## Sr2SnS3 (C2/c)
DFT-LDA results
volume per atom: 25.1 Å3/atom

## tetragonal ScCrO4 (I41/amd, tetragonal)
r2SCAN meta-GGA results
magnetic moment per atom: 0.17 Bohr magnetons per atom

## rhombohedral Ga6AlN3P4 (R3m, rhombohedral)
HSE06 hybrid DFT results
calculated occupied-unoccupied gap: 0.000 eV

## tetragonal CeNi2P2 (I4/mmm, tetragonal), neutral antisite Ni on the P sublattice (NiP), supercell size: 25 atoms
r2SCAN meta-GGA results
remark: doubtful: the average over energy may be far from the value at the Fermi level itself, and can even change the other way
DOS within ~0.4 eV of E_F: 1.257 states/eV per atom